DFT results

Crystal	Space group	System	Method	Remark	Result
Li4AlGa3Se8	I-4m2	-	PBEsol	doubtful	hole effective mass mh* harmonically averaged over directions 0.687 mₑ
BaMgSeSO8	R3	-	LDA	-	hole effective mass mh* harmonically averaged over directions 2.647 mₑ
Tl2ZrBr6	R-3	-	mTASK	-	hole effective mass mh* harmonically averaged over directions 1.764 mₑ
AgCd2AlS4	Ama2	-	PBEsol	-	hole effective mass mh* harmonically averaged over directions 0.388 mₑ
InPbClI2	Cmcm	two-dimensional crystal, 1-layer-thick film	LDA	-	hole effective mass mh* harmonically averaged over directions 0.633 mₑ
YHBrI	P-3m1	-	r²SCAN+rVV10	doubtful: differences from other cells or methods may come from unequal k-meshes, smearings or other settings	hole effective mass mh* harmonically averaged over directions 1.050 mₑ
CdMg2Zn2O5	C2	-	r2SCAN	-	hole effective mass mh* harmonically averaged over directions 0.952 mₑ; median energy of optical excitations 8.377 eV; mixing enthalpy with respect to I-4 CdZn4O5 and I-4 CdMg4O5 -4.715 meV per atom
Na4LiSbO5	Cm	-	PBEsol	doubtful	hole effective mass mh* harmonically averaged over directions 6.375 mₑ
Pb4SnSSe4	I4/m	-	r2SCAN	-	hole effective mass mh* harmonically averaged over directions 0.119 mₑ
MgSb2F8	C2/m	-	r²SCAN+D3(BJ)	doubtful	hole effective mass mh* harmonically averaged over directions 3.159 mₑ
Sc2Te3 (scandium sesquitelluride)	P2_1/m	-	revTPSS	-	hole effective mass mh* harmonically averaged over directions 0.222 mₑ
ScSCl	Pmmn	two-dimensional crystal, layer count 3	TASK	-	hole effective mass mh* harmonically averaged over directions 0.517 mₑ
Al4PAsSb2	P3m1	-	r²SCAN+SOC	-	hole effective mass mh* harmonically averaged over directions 0.261 mₑ
Mg2Cd2TeS3	Cm	-	r2SCAN	doubtful	hole effective mass mh* harmonically averaged over directions 0.481 mₑ
BaBi2O4	C2/m	-	rev-vdW-DF2	doubtful	hole effective mass mh* harmonically averaged over directions 1.515 mₑ
CsRbBr2F2	Cmcm	-	r²SCAN+D4	-	hole effective mass mh* harmonically averaged over directions 2.486 mₑ; mixing enthalpy with respect to I4/mmm RbBrF and I4/mmm CsBrF 8.093 meV per atom